First-principles data

With LDA, we obtain for the (110) surface plane of CsCl2 (I4/mmm) (10.0 Å film) an electron affinity of 3.4 eV.
Calculations on Ti substituting for I (site 2 of 2) in a sheet of LiInI4O12 (1 in 8) with PBEsol+U (remark: doubtful) yield an electron affinity of 5.8 eV.